Simulation summary

* low-density non-crystalline InGaZnO4 (mass density 5.53 g/cm³), O atom (bonded to 1 In, 1 Ga and 1 Zn at 1.85 to 2.06 Å), pristine, quenched model 8: HSE06 on r2SCAN geometries (remark: such values missed their lab check; a learned potential made the glass) ¹⁷O quadrupole coupling C_Q (eQV_zz/h) 5.26 MHz